First-principles data

rev-vdW-DF2 run on surface reaction HCN(a) → CH(a) + N(a) on Ru(0001) at a pre-existing CH coverage of 9.8 nm⁻², in-plane cell area 1.02 nm² (remark: not checked against measurements) finished: reaction energy for separately adsorbed reactants and products = -0.67 eV
rev-vdW-DF2//r2SCAN+rVV10 run on α-quartz SiO2(0001) with 9.7 F per nm², etch step (*O)2SiF2 + ClF3(g) → (*O)SiF3 + *OClF2 (ClF3 breaking the Si-O back bond), surface area of 1.44 nm² per cell (remark: not checked against measurements; other bonds change too) finished: energy of the product relative to the separated reactants = 0.63 eV
optB88-vdW//rev-vdW-DF2 run on CH3NH(ads) → CH3(ads) + NH(ads) on Mo(111) (remark: not checked against measurements) finished: reaction energy for separately adsorbed reactants and products = -0.51 eV